1. ZrWFe2 (space group P4/mmm): DFT-PBEsol computed band gap 0.00 eV
2. Cu3Au-type TiPt3, pressurized to 12 GPa: r2SCAN+rVV10 computed band gap 0.00 eV
3. ordered Sc0.25In0.25Al0.5N (space group P-4m2), pressurized to 10 GPa: vdW-DF-cx computed band gap 2.28 eV
4. Mg4PAsI2 (space group P2/m): N12 computed band gap 0.62 eV
5. CsKCd2SPo2 (space group Cm): M06-HF computed band gap 6.59 eV
6. Ca3InO (space group Pm-3m), at 4 GPa: DFT-PBEsol computed band gap 0.00 eV
7. ordered Al0.75In0.25N (space group P-43m): GW (G0W0 from r2SCAN) computed band gap 4.14 eV
8. Rb2LiScF6 (space group Fm-3m): hybrid DFT (HSE06) computed band gap 9.39 eV
9. Ni2Co3Pd (space group P-6m2), -0.5% biaxial strain in the (11-20) plane: PBEsol+DMFT computed band gap 0.00 eV
10. Nb2InC (space group R3m): AM05 computed band gap 0.00 eV; vs observed: Nb2InC (P63/mmc): band gap 0 eV (a metal, no gap)
11. HfSi3C4 (space group P-4m2), in the unit cell of TiSi3C4: SCAN computed band gap 0.78 eV
12. ordered Cs0.5KRb0.5AuP (space group Pm), under biaxial strain of -1% in the (001) plane: DFT (r2SCAN) computed band gap 1.16 eV